## PrZn (P63/mmc)
r2SCAN+rVV10 results
remark: 4f moments left out
total magnetic moment per atom: 0.00 μ_B/atom